| formula | system | theory | remark | result |
|---|---|---|---|---|
| the reaction Si3H8* → SiH3SiHSiH3* + H* on Si-terminated TaSi2(10-12) precovered with 7.9 Br per nm² | 1.53 nm² cell | harmonic transition-state theory on RPBE//rev-vdW-DF2 | the surface itself rearranges; an adsorbed state may be short-lived; the layer has a lower arrangement that the search missed; the layer rearranges into a higher form than its reference, and a lower one may exist; may include a further rebuilding of the surface; only an estimate, as no saddle converged | base-10 logarithm of the per-site reverse rate constant in s⁻¹ at 300 °C and unit coverages 2.7 |
| the reaction Mo(cyclo[CCHCHCHCH])(CO)2(NO)* → Mo(CO)2(NO)* + cyclo[CCHCHCHCH]* on Mo(110) | - | harmonic transition-state theory on optB88-vdW//rev-vdW-DF2 | the same calculation in rev-vdW-DF2 missed its lab check on barriers; the barrier may be far too high, as the path may not begin at the reactant's lowest pose | base-10 logarithm of the per-site reverse rate constant in s⁻¹ at 300 °C and unit coverages 2.6 |
| HCl* → Cl* + H* bond scission on Si-terminated PtSi (011), axes labelled b < a < c, pre-covered with 7.6 Pt nm⁻² | 1.58 nm² cell | harmonic transition-state theory on rev-vdW-DF2 | this method missed its lab check on clean surfaces' barriers; the surface itself rearranges; the layer rearranges into a lower form than its reference; the layer has a lower arrangement that the search missed; the saddle has no imaginary mode on a rigid slab | base-10 logarithm of the per-site reverse rate constant in s⁻¹ at 300 °C and unit coverages -0.3 |
| reaction Si2H6* → 2 SiH3* on Rh(111) precovered with 1.3 hfac per nm² | 1.57 nm² cell, hfac: hexafluoroacetylacetonate | harmonic transition-state theory on optB88-vdW//rev-vdW-DF2 | the same calculation in rev-vdW-DF2 missed its lab check on clean surfaces' barriers; the path may rise further; only an estimate, as no saddle converged; further bonds break past the saddle | base-10 logarithm of the per-site reverse rate constant in s⁻¹ at 300 °C and unit coverages -25.3; log10 of the reactive sticking coefficient at 300 °C, neglecting site blocking by the layer -2.1 |
| reaction Ru(cymene)(chd)* → Ru(chd)* + cymene* on Ru(10-11) | chd: 1,3-cyclohexadiene, cymene: p-cymene | harmonic transition-state theory on optB88-vdW//rev-vdW-DF2 | the same calculation in rev-vdW-DF2 missed its lab check on barriers; an adsorbate's ring lies on the surface, and has nearly left its metal; the program warned about an electronic state; the path may rise further; only an estimate, as no saddle converged | base-10 logarithm of the per-site reverse rate constant in s⁻¹ at 300 °C and unit coverages -27.7 |
| dissociation of adsorbed Al(CH3)3 into adsorbed Al(CH3)2 and CH3 on mixed Al/Co-terminated CoAl(110) precovered with 14.3 aluminum atoms per nm² | 0.91 nm² cell | harmonic transition-state theory on optB88-vdW//rev-vdW-DF2 | the same calculation in rev-vdW-DF2 missed its lab check on clean surfaces' barriers; an adsorbed state may be short-lived; no saddle, as the path falls straight to the products; DFT didn't follow the whole path | base-10 logarithm of the per-site reverse rate constant in s⁻¹ at 300 °C and unit coverages 8.7 |
| the reaction CH3NC(CH2)NCH2* → CH3NC(CH2)N* + CH2* on Al/Cu-terminated θ-CuAl2(101) | - | harmonic transition-state theory on RPBE//rev-vdW-DF2 | a lower minimum than the products' lies just after the saddle | base-10 logarithm of the per-site reverse rate constant in s⁻¹ at 300 °C and unit coverages 0.4 |
| elementary step *SiH2Cl2 → *SiH2Cl + *Cl on Si-terminated C54-TiSi2(111) in the presence of 1.7 preadsorbed C6H6 per nm² | 1.82 nm² cell | harmonic transition-state theory on r2SCAN+rVV10//rev-vdW-DF2 | the same calculation in rev-vdW-DF2 missed its lab check on clean surfaces' barriers; the saddle has no imaginary mode on a rigid slab | base-10 logarithm of the per-site reverse rate constant in s⁻¹ at 300 °C and unit coverages 6.9; log10 of the reactive sticking coefficient at 300 °C, neglecting site blocking by the layer -0.9 |
| surface dissociation step SiH2I2* + * → SiHI2* + H* on Si/Ti-terminated Ti5Si3(0001) | - | harmonic transition-state theory on optB88-vdW//rev-vdW-DF2 | the same calculation in rev-vdW-DF2 missed its lab check on barriers; the program warned about an electronic state; the barrier may be too low, as DFT didn't follow the whole path; it probably has a faster way to split | base-10 logarithm of the per-site reverse rate constant in s⁻¹ at 300 °C and unit coverages -1.1; reactive sticking coefficient at 300 °C (log10) 0.0 |
| reaction SiBr3N(CH3)2* → SiBr2N(CH3)2* + Br* on Si-terminated ZrSi2(021) (axes c < a < b) | - | harmonic transition-state theory on RPBE//rev-vdW-DF2 | - | base-10 logarithm of the per-site reverse rate constant in s⁻¹ at 300 °C and unit coverages -3.6; reactive sticking coefficient at 300 °C (log10) -14.4 |
| reaction cyclo[C(CHCH2)CHCHCHCH]* → cyclo[C(CCH2)CHCHCHCH]* + H* on Ru/Si-terminated CsCl-type RuSi(110) precovered with 14.4 Si per nm² | 0.97 nm² cell | harmonic transition-state theory on rev-vdW-DF2 | this method missed its lab check on clean surfaces' barriers; the surface itself rearranges; the barrier may be too high, as the path starts above the reactants' lowest state; the layer rearranges into a higher form than its reference, and a lower one may exist | base-10 logarithm of the per-site reverse rate constant in s⁻¹ at 300 °C and unit coverages 2.2 |
| elementary step *Al(CH3)3 + *WBr5 → *Al(CH3)3Br + *WBr4 on the W(110) surface | - | harmonic transition-state theory on rev-vdW-DF2 | this method missed its lab check on barriers; a bond is so stretched that an adsorbate may be little more than its pieces; only an estimate, as no saddle converged | base-10 logarithm of the per-site reverse rate constant in s⁻¹ at 300 °C and unit coverages 2.2 |
| the reaction Ni(CH3CH(CH2)NC(CH3)NCH(CH3)CH3)(iPr-amd)* → Ni(iPr-amd)* + CH3CH(CH2)NC(CH3)NCH(CH3)CH3* on Ni/Si-terminated NiSi(010) (axes b < a < c) | iPr-amd: N,N'-diisopropylacetamidinate | harmonic transition-state theory on rev-vdW-DF2 | this method missed its lab check on barriers; no saddle, as the path falls straight to the products | base-10 logarithm of the per-site reverse rate constant in s⁻¹ at 300 °C and unit coverages -3.7 |